Computed values

With HSE06, we obtain for intermetallic Ni2GaAl (space group P6_3/mmc, No. 194) (remark: doubtful: it includes the strain energy of another functional's geometry) an E_f of -0.51 eV atom⁻¹. With r²SCAN+rVV10, we obtain for Fe2Cu4SiGeS8 (space group Pm, No. 6) an E_f of -0.57 eV atom⁻¹. With PBEsol, we obtain for Ba2Cu2STe2 (space group C2/m) an E_f of -1.13 eV atom⁻¹. Calculations on Ga2Al3Sb5 (gallium aluminum antimonide) (space group Imm2, No. 44) with LDA yield an E_f of -0.15 eV atom⁻¹. With PBEsol, we obtain for Cs4Si2As3P (space group Cm, No. 8) an E_f of -0.50 eV atom⁻¹. Calculations on In3Ga2AlSb6 (space group C222) with PET-OMAD-S (machine-learned potential) yield an E_f of -0.09 eV atom⁻¹. With r²SCAN+D3(BJ)-ATM, we obtain for SnPt3Se8 (space group C2/m) an E_f of -0.46 eV atom⁻¹. Calculations on intermetallic CaAu2 (space group Imma, No. 74) with PBEsol yield an E_f of -0.68 eV atom⁻¹. Calculations on SnSi3Ge4 (space group Pm, No. 6) with LAK (remark: doubtful: it includes the strain energy of another functional's geometry) yield an E_f of 0.09 eV atom⁻¹. With HSE06, we obtain for CoBiS (cobalt bismuth sulfide) (space group Pmn2_1, No. 31) an E_f of -0.17 eV atom⁻¹. Calculations on RhNiSb (rhodium nickel antimonide) (space group P4/nmm, No. 129) with AM05 yield an E_f of -0.32 eV atom⁻¹. With AM05, we obtain for intermetallic FeNi4 (space group Immm, No. 71) (remark: doubtful: it includes the strain energy of another functional's geometry) an E_f of -0.03 eV atom⁻¹. Calculations on intermetallic Lu3RhNi2 (space group P4/mmm, No. 123) with r²SCAN+rVV10 yield an E_f of -0.63 eV atom⁻¹. Calculations on Al3Cu2PdZrSc2 (space group Amm2, No. 38) with PET-OMat-S (machine-learned potential) yield an E_f of -0.58 eV atom⁻¹. Calculations on Pb3Zn2S2Se3 (space group R3m) with PET-OMat-S (machine-learned potential) yield an E_f of -0.48 eV atom⁻¹. With RPA@r²SCAN, we obtain for intermetallic Hf2RuRh (space group Fm-3m, No. 225) an E_f of -0.80 eV atom⁻¹. Calculations on BeAl2Te4 (beryllium aluminum telluride) (space group I-4, No. 82) with PBEsol yield an E_f of -0.38 eV atom⁻¹. Calculations on Sc2InO (space group R-3m) with WC yield an E_f of -1.84 eV atom⁻¹. With PBEsol, we obtain for SrBaS2O8 (space group R-3, No. 148) an E_f of -2.32 eV atom⁻¹. With r2SCAN, we obtain for intermetallic Ti2PdAu (space group Fm-3m, No. 225) an E_f of -0.38 eV atom⁻¹. With RPA@r²SCAN, we obtain for Nb3Fe (space group Fm-3m) an E_f of 0.01 eV atom⁻¹. Calculations on BiSb3S2Te4 (space group R3m, No. 160) with r²SCAN+D3(BJ) yield an E_f of -0.20 eV atom⁻¹. With PET-OMat-S (machine-learned potential), we obtain for Zr8CuAgGa2 (space group P422) an E_f of -0.24 eV atom⁻¹. Calculations on SrZrP2O8 (space group P-3m1) with MS-PBEl yield an E_f of -2.82 eV atom⁻¹.